| compound | symmetry | method | formation energy from the elements [eV per atom] | experimental value |
|---|---|---|---|---|
| rock-salt SnS | - | r²SCAN+rVV10 | -0.4 | SnS (Pnma): formation enthalpy = -102 kJ/mol |
| ScBiTe3 | P2/m | r²SCAN+rVV10 | -0.8 | - |
| InRb2Ge4As7 | P21/m | r²SCAN+rVV10 | -0.3 | - |
| 1T-TiS2 | - | rev-vdW-DF2 | -1.4 | formation enthalpy = -407.1 kJ/mol (A (low-temperature solid), 298 K) |
| AlAs | - | r²SCAN | -0.6 | formation enthalpy = -28 kcal/mol |
| CuMg2GaSe4 | I-4 | r²SCAN+rVV10 | -1.0 | - |
| ScSbTe | Pnma | r²SCAN+rVV10 | -1.0 | - |
| Ga4GeSb2Se | I-42m | r²SCAN | -0.3 | - |
| Li2Ni2C | P4/mmm | r²SCAN | -0.1 | - |
| GaBr2 | Pnna | HSE06 | -0.9 | - |
| Ta3KS6 | P-62m | PBEsol | -1.3 | - |
| Ba4Nb3O12 | P63mc | r²SCAN | -3.0 | - |
| Hf2AuSb3 | P-4m2 | r²SCAN | -0.5 | - |
| InHg2CuSe4 | I-42m | HSE06 | -0.5 | - |
| Zr3Mg2O8 | P63mc | r²SCANh | -3.4 | - |
| Cd4GeSe6 | Cc | r²SCAN+rVV10 | -0.6 | - |
| AlAgSeS | Cc | r²SCAN+rVV10 | -0.8 | - |
| Ti2GeN | P63/mmc | PBEsol | -1.3 | - |
| Ru2Ba3O9 | R-3c | r²SCAN | -2.0 | - |
| TaAs2 | C2/m | r²SCAN | -0.5 | - |
| Al3Mg2B10 | P6/mmm | r²SCAN | -0.2 | - |
| PbSb2O6-type SrSb2O6 | P-31m | r²SCAN+rVV10 | -2.1 | - |
| CdBeGe2P4 | I-4 | r²SCAN | -0.2 | - |
| AgGaCr4S8 | F-43m | r²SCAN | -1.0 | - |